Simulation summary

| crystal | symmetry | system | method | remark | result | experiment |
|---|---|---|---|---|---|---|
| AgCuCdSiTe4 | I-4 | (103) surface | r2SCAN+rVV10 | may be polar | surface formation energy 0.50 J/m^2 | - |
| HgCdPCl(010) | #33 | - | r2SCAN+rVV10 | - | VBM depth below vacuum 6.25 eV | - |
| HfNb5C4 | C2/m | (100) surface | DFT-r2SCAN | - | surface formation energy 2.26 J/m^2 | - |
| TiNb2O6 | #150 | - | DFT-r2SCAN | - | crystal density 5.42 g/cc; energy above the convex hull of competing phases 49 meV per atom; cohesion energy 6.77 eV per atom | - |
| CdAlSbTe | #160 | - | AMSET without the carriers' screening of phonons (r2SCAN's bands fitted to HSE06's, with spin-orbit coupling) | - | p-type carrier mobility at 600 K computed with AMSET 63 cm²/Vs; peak thermoelectric power factor (PF) for holes calculated with AMSET at 600 K 16.3 μW/(cm K²); p-type Seebeck coefficient S (10¹⁹ cm⁻³, 600 K, AMSET) 316 μV K⁻¹; peak p-type ZT at 600 K with an assumed lattice thermal conductivity 0.52; hole drift mobility along the second-best axis at T = 600 K from AMSET 80 cm²/Vs; polar optical phonon scattering rate of holes in the pure crystal at 600 K 58.7 per ps | - |
| MnAu5(120) | #59 | - | DFT-r2SCAN | - | surface formation energy 1.04 J/m^2 | - |
| InAsSe | #62 | - | r2SCAN+rVV10 | - | bulk modulus 31 GPa | - |
| Sc3Ti5N8 | #166 | - | r2SCAN with the coupling to phonons | - | Sommerfeld coefficient γ (r2SCAN, SOC-corrected where applicable) 20.52 mJ/(mol K²) | - |
| ordered Ga0.75Al0.25N | #6 | - | G0W0 with spin-orbit coupling | - | calculated Eg 4.11 eV | Ga0.75Al0.25N (alloy, amorphous): optical gap = 4.1 eV (film, from transmission cutoff near 300 nm, UV-visible transmission) |
| Co3InSn2 | P6/mmm | - | DFT-PBEsol | - | bulk modulus 140 GPa | - |
| Sr2Sc2O5 | #55 | temperature: 300 | DFT-HSE06 | - | lattice thermal conductivity along the most conductive direction at room temperature from the Boltzmann transport equation with HSE06 2.65 W/(m·K); average isotopically pure lattice thermal conductivity at room temperature (BTE, HSE06) 2.55 W/(m·K); four-phonon scattering fraction for heat-carrying phonons at room temperature (BTE, HSE06) 11.5 %; phonon mean-free-path at a normalised accumulated thermal conductivity of 0.5 at room temperature (Peierls–Boltzmann equation, HSE06) 4.8 nm; phonon thermal conductivity along a at room temperature from the BTE with HSE06 force constants 2.65 W/(m·K); κ_lat along the b axis at room temperature from the phonon Boltzmann equation in HSE06 2.35 W/(m·K) | - |
| cesium strontium bromide | #62 | - | DFT-r2SCAN | - | bulk modulus 18 GPa | - |
| Y2ZrO5 | #63 | - | DFT-r2SCAN | - | electronic contribution to the dielectric constant 3.64; lowest Γ-point optical vibrational wavenumber 94 cm⁻¹; frequency of the highest optical mode at the Γ point (LO–TO splitting included) 770 cm⁻¹ | - |
| Cs2K2Cd3O5 | #2 | - | DFT-HSE06 | - | formation energy per atom -1.09 eV per atom | - |
| trinickel tellurate | #206 | temperature: 300 | Boltzmann equation in PET-OMat, on a structure that the potential relaxed and DFT didn't | - | off-diagonal fraction κOD/κL at room temperature (phonon Boltzmann transport, MLFF) 12.89 %; four-phonon scattering fraction for heat-carrying phonons at room temperature (BTE, MLIP) 5.8 %; Λ50 at room temperature (phonon BTE, MLIP) 50.2 nm; phonon thermal conductivity along a at room temperature from the BTE with MLIP force constants 5.57 W/(m·K); κL along b at room temperature (BTE, MLIP) 5.57 W/(m·K); κL,c(300 K) from MLIP + phonon BTE 5.57 W/(m·K) | - |
| MgFeCr4O8 | F-43m | - | DFT-r2SCAN | the magnetic order is undecided | largest local moment 3.22 μB; spontaneous magnetization 0.16 T | - |
| YScAl2C2O2 | #166 | - | DFT-r2SCAN | - | calculated minimum direct energy gap 2.01 eV | - |
| CaLaMnSbO6 | #7 | - | r2SCAN+U | - | largest local moment 4.20 μB; spontaneous magnetization 0.00 T; ferromagnetic stabilization energy relative to the lowest competing magnetic order -11 meV per magnetic atom | - |
| Zr4C3N | R-3m | - | DFT-r2SCAN | - | phonon-limited resistivity at room temperature along the most conductive direction (r2SCAN, with any spin-orbit correction) 11.76 μΩ·cm | - |
| Au3V2O8 | #2 | - | r2SCAN+U | - | calculated Eg 0.00 eV | - |
| Ti4VN4(310) | #87 | - | DFT-r2SCAN | - | electron work function 2.95 eV | - |
| langasite-type Ba3Fe3TaSi2O14 | - | - | DFT-r2SCAN | - | crystal density 5.17 g/cc; energy above the convex hull of competing phases 0 meV per atom; cohesion energy 6.09 eV per atom | - |
| ordered ReSe0.5S1.5 | #2 | temperature: 300, mass of: Se, mass: 127.6 | Boltzmann equation in r2SCAN+rVV10, with Se's mass set to 127.6 | - | Tr(κph)/3 at room temperature from the phonon Boltzmann equation at the r2SCAN level, with one atomic species assigned a different mass 33.99 W/(m·K); mean phonon thermal conductivity of the isotopically pure crystal at room temperature from the Boltzmann transport equation in r2SCAN, with the mass of one element altered 34.84 W/(m·K); mean phonon Γ/ω at room temperature (r2SCAN BTE, atomic mass of one species altered) 0.32 %; relative coherence contribution to the lattice thermal conductivity at room temperature (BTE, r2SCAN, one element's mass changed) 0.15 %; four-phonon scattering fraction for heat-carrying modes at room temperature from the Boltzmann transport equation with r2SCAN and an altered atomic mass for one element 1.5 %; mean free path above which phonons carry half of the heat at room temperature (Boltzmann transport equation, r²SCAN, altered mass for one element) 209.4 nm | - |
| strontium yttrium niobate(10-1) | #14 | - | DFT-r2SCAN | - | surface formation energy 1.18 J/m^2 | - |
| AgZnGaTe3(101) | #20 | - | r2SCAN+rVV10 | - | VBM depth below vacuum 5.40 eV | - |
| RbSrNb2O6 | P4/mmm | - | r2SCAN+rVV10, for the best-conducting or the mean polarisation | - | ħω_p of the lowest plasmon (most conductive polarisation or polarisation average) 1.79 eV | - |
| DyZnAsO | #129 | - | DFT-HSE06 | 4f levels left out | calculated Eg 1.76 eV | - |
| stannite-type Cu2ZnSiTe4 | - | - | DFT-r2SCAN | - | aa component of the lattice thermal conductivity tensor at room temperature (BTE with r2SCAN force constants) 9.29 W/(m·K); lattice contribution to the thermal conductivity along b at room temperature (Boltzmann transport, r2SCAN meta-GGA) 9.29 W/(m·K); lattice thermal conductivity κL in the c direction at room temperature from the phonon BTE with the r2SCAN functional 7.32 W/(m·K); Λ at κ_cum/κL = 0.5 (r2SCAN phonon BTE, 300 K) 145.7 nm; isotopically pure average lattice thermal conductivity at room temperature (r2SCAN, BTE) 8.86 W/(m·K); four-phonon scattering fraction for heat-carrying modes at room temperature from the Boltzmann transport equation with r2SCAN 15.0 % | - |
| dilead trioxide | #14 | - | DFT-r2SCAN | - | magnetic moment per atom 0.00 μB per atom | - |
| CaY2O4 | #62 | - | PBE0 | - | electronic contribution to the dielectric constant 3.69; lowest Γ-point optical vibrational wavenumber 60 cm⁻¹; frequency of the highest optical mode at the Γ point (LO–TO splitting included) 668 cm⁻¹ | - |
| Hf3C2S | #194 | - | Ziman's formula (on r2SCAN's electron-phonon coupling, with PBEsol's spin-orbit correction) | - | relative increase in electron-phonon resistivity with temperature at room temperature in r²SCAN (spin-orbit correction included, if any) 0.436 % per K | - |
| Sc4As3Se | #65 | - | phonons alone in r2SCAN, at 300 K | - | electron λ_mfp (300 K, r2SCAN) 14.3 nm | - |